First-principles data

At the r2SCAN+D3(BJ) level, a neutral vacant As site (Va_As) in Ba2HgAsSb [P-1, No. 2] (pure-element reservoirs, 30-atom supercell) shows a defect formation enthalpy ΔHf of 1.86 eV.